{"compound": "hexagonal Ru5 Si3", "space_group": "P63/mcm", "method": "DFT-r2SCAN", "field gradient Vzz (Si) [×10²¹ V/m²]": 4.69, "field gradient's asymmetry (Si)": 0.06}
{"compound": "monoclinic Fe2 Ir3 Rh4", "space_group": "C2/m", "method": "DFT-r2SCAN", "shear modulus [GPa]": 147, "Young's modulus [GPa]": 375, "Poisson ratio": 0.27, "density [g/cm³]": 14.9, "hydrostatic bulk modulus [GPa]": 277, "universal anisotropy index": 0.51}